compound  space group  theory  Co spin moment magnitude (with SOC) [μB]
Ti2FeCoIr2Al2  P-4m2, #115  DFT-r2SCAN  1.39